Simulation summary

Mg2IrCu (No. 225) by r²SCAN → dNN(Mg–Cu) 2.68 Å, dNN(Mg–Ir) 2.68 Å
Ca5N2Se2 (No. 12) by r²SCAN → dNN(Ca–N) 2.32 Å, dNN(Ca–Se) 2.87 Å
Y2MnRuSi2 (P-4m2) by r²SCAN → dNN(Mn–Si) 2.48 Å, dNN(Ru–Si) 2.48 Å, dNN(Y–Si) 2.97 Å
LaCeH2Br4 (P-6m2) by r2SCAN+rVV10 → dNN(Ce–H) 2.35 Å, dNN(La–H) 2.35 Å, dNN(Ce–Br) 3.04 Å, dNN(La–Br) 3.06 Å
Fe3Ni (No. 65) by r²SCAN → dNN(Fe–Ni) 2.42 Å, nearest-neighbour Fe–Fe distance 2.47 Å
Ti2NbTe (No. 123) by r²SCAN → nearest-neighbour Ti–Ti distance 2.85 Å, dNN(Ti–Nb) 2.87 Å, dNN(Ti–Te) 2.92 Å
Sc5Bi (No. 65) by r²SCAN → dNN(Sc–Bi) 3.16 Å, nearest-neighbour Sc–Sc distance 3.16 Å
Rb2Th(AsO4)2 (No. 14) by r²SCAN → dNN(As–O) 1.68 Å, dNN(Th–O) 2.37 Å, dNN(Rb–O) 2.76 Å